With PET-OMat-S (machine-learned potential), we obtain for In2Ag3Ni [P-3m1] a lowest zone-center optical phonon frequency (negative if imaginary) of 57.03 cm-1.
Calculations on Ga7P5Sb2 [R3m] with r²SCAN yield a lowest zone-center optical phonon frequency (negative if imaginary) of 33.75 cm-1, a lattice thermal conductivity at 300 K, averaged over x, y and z of 22.77 W/m-K, a κL (⊥ c, 300 K) of 27.01 W/m-K, a κL,c(300 K) of 14.30 W/m-K and an isotopically pure lattice thermal conductivity κ_pure at 300 K, averaged over x, y and z of 23.54 W/m-K.
Calculations on Heusler InPd2Sc [Fm-3m] with LDA yield a cell volume per atom of 16.5 A^3/atom.
With GGA-PBEsol, we obtain for AlGa2P2As [Imm2] an aggregate compressional wave velocity VP of 5.998 km/s, a speed of sound (shear waves, polycrystal) of 3.446 km/s and a θD from elastic constants of 412.9 K.
Calculations on Al2In3AsSb4 [R3m] (ε_biax = +2% in the (10-10) plane) with vdW-DF2 yield a lowest zone-center optical phonon frequency (negative if imaginary) of 24.64 cm-1.
With r²SCAN, we obtain for MgCd2ZnS4 [R3m] a formation energy of -1.05 eV/atom.
With HSE06+BSE, we obtain for ZnMgO2 [Pmn21] a real part of the complex refractive index at 589 nm with excitonic effects of 1.919.
With PBEsol+SOC, we obtain for CuNi2Nb [P4/mmm] a computed band gap of 0.00 eV.
Calculations on NiIrGe4 [P4/mmm] with MACE-MPA-0 (machine-learned potential) yield a B0 of 125 GPa.
With PET-MAD-S 1.6 (machine-learned potential), we obtain for Cd5Mg3S8 [R3m] a cell volume per atom of 24.3 A^3/atom.
Calculations on SbPO4 [Cmcm] with r²SCAN (remark: doubtful) yield a directionally averaged hole effective mass (harmonic mean) of 0.654 mₑ.
With Stillinger-Weber (force field), we obtain for Cd2Hg2ZnTe5 [Imm2] (remark: without LO-TO splitting) a highest phonon wavenumber at q = 0 (without LO–TO splitting) of 256 cm-1.
Calculations on GaCo5 [Cmmm] with GGA-PBEsol yield a formation energy of -0.06 eV/atom.
With PET-OMat-S (machine-learned potential), we obtain for CaPd2AsP3 [Imm2] (+2.4% biaxial strain in the (001) plane, other dimensions held) an E_strained − E_unstrained of 13.06 meV atom⁻¹ and an avg. in-plane stress (+ = tension) of 4.033 GPa.
Calculations on SnNi4Y [Cmmm] with HSE yield a computed band gap of 0.00 eV.
Calculations on Ir3Ti2Li [P4/mmm] with SevenNet-l3i5 (machine-learned potential) yield a lowest zone-center optical phonon frequency (negative if imaginary) of 78.76 cm-1.
Calculations on Ti2GeSSe5 [P3m1] with r2SCAN+rVV10 yield a mass per unit volume of 5.041 g/cm3, an average nearest-neighbor distance ⟨dNN⟩ of 2.523 Å, a length of lattice vector a of 3.529 Å and an average distance from the Ti site to its 6 nearest neighbors of 2.547 Å.
With PET-OMAD-S (machine-learned potential), we obtain for Ge2SnS4 [C2/m] a B0 of 45 GPa.
Calculations on CaPdCu2 [R3m] with GGA-PBEsol yield a lowest zone-center optical phonon frequency (negative if imaginary) of 85.52 cm-1.
With GGA-PBEsol, we obtain for Hg3CdSb4As4 [R3m] a mass per unit volume of 8.307 g/cm3, an average nearest-neighbor distance ⟨dNN⟩ of 2.809 Å, a length of lattice vector a of 7.752 Å, a lattice constant c of 17.30 Å, a mean bond length at the Hg site for 6-fold coordination of 3.066 Å and a mean bond length at the Cd site for 6-fold coordination of 3.049 Å.
Calculations on TaKF6 [R-3] (using the TlTaF6 cell parameters) with GGA-PBEsol yield an average nearest-neighbor distance ⟨dNN⟩ of 2.022 Å and an average distance from the K site to its 6 nearest neighbors of 2.790 Å.
With PET-OMat-S (machine-learned potential), we obtain for Cu2HgGeS2Te2 [C2] (+2% biaxial strain in the (010) plane, other dimensions held) an E_strained − E_unstrained of 6.702 meV atom⁻¹ and an avg. in-plane stress (+ = tension) of 2.077 GPa.
Calculations on SrNaCO3F [P-6m2] with r²SCAN yield a computed band gap of 4.16 eV.
With HSE, we obtain for AlTiSc2 [Fm-3m] (remark: doubtful) a B0 of 77 GPa.